Crystal	Space group	Method	Remark	Formation enthalpy [eV atom⁻¹]
ZnAu2Pd2	I4/mmm	SCAN	doubtful: it includes the strain energy of another functional's geometry	-0.3
Zn2MgSb2	P-3m1	MS2	doubtful: it includes the strain energy of another functional's geometry	-0.1
Ga2CaSiN4	I-42m	r²SCAN	-	-0.9
Sc2Se3	P-3m1	r2SCAN+rVV10	-	-1.9
Hf2CSb	P63/mmc	MS1	-	-0.8
MnP-type ZrTe	Pnma	HSE	-	-1.0
Ca4Sr2TeSe5	C2	r²SCAN	-	-2.3
ordered IrIn0.5Al0.5	P4/mmm	MACE-MPA-0 (machine-learned potential)	-	-0.5
Ni2La2ON3	Fmmm	r²SCAN	-	-1.1
AlPdYSi2	I-4m2	r2SCAN+rVV10	-	-0.8
Ga2SiTe	I-42d	GGA-PBEsol	-	-0.1
Mo3S5Te	Cm	revTPSS	doubtful: it includes the strain energy of another functional's geometry	-0.8
Mg3AsBr3	Pm	PET-OMAD-S+D3(BJ) (machine-learned potential)	doubtful: it relaxed to a cell whose proportions differ from the given one's by over 8%	-1.2
SrBaGe	F-43m	GGA-PBEsol	-	-0.5
HgMg3SeTe3	P3m1	PET-MAD-S 1.6 (machine-learned potential)	-	-0.9
NiWTi2	Fm-3m	DFT-LDA	-	-0.2
Ba2AgAs	R3m	WC	-	-0.7
KAg2Cl3	Immm	SevenNet-l3i5 (machine-learned potential)	-	-1.0
AlIn3Sb2As2	C2	r²SCAN	-	-0.3
ordered Zn0.75Hg0.25S	P-43m	r²SCAN	-	-0.8
Li3BiS4	I-42m	HSE	-	-0.8
ordered Sn0.5Ge0.5O2	I-4m2	GGA-PBEsol	-	-1.6
SnCuPdLu	F-43m	r2SCAN+SOC	-	-0.6
AlKTe2	I4/mcm	SG4	-	-0.7
LaLu2F3At6	Cm	MS2	doubtful: it includes the strain energy of another functional's geometry	-2.2
Pb2PtRhTi2	P-6m2	GGA-PBEsol	-	-0.3
Sr2MgIn3	Cm	HSE	doubtful: it includes the strain energy of another functional's geometry	-0.5
ZnMoN2	P63mc	AM05	doubtful: it includes the strain energy of another functional's geometry	-0.6
InKTe2	I-4m2	GGA-PBEsol	-	-0.6
Nb4CN	P-3m1	vdW-DF-C09	-	-0.9
Sr3SiO5	P-43m	r²SCAN	doubtful: two programs disagree under PBEsol	-3.2
Sn2NiRuNb2	I-42d	r²SCAN	-	-0.3